DFT results

| formula | case | theory | remark | ¹⁷O quadrupole coupling constant (C_Q) [MHz] |
|---|---|---|---|---|
| underdense amorphous InGaZnO<sub>4</sub> of density 5.53 g/cm³ | O atom (bonded to 2 In and 2 Zn at 1.95 to 2.21 Å), defect-free, quenched sample 6 | LAK on r²SCAN geometries | such values missed their lab check; a learned potential made the glass | 1.68 |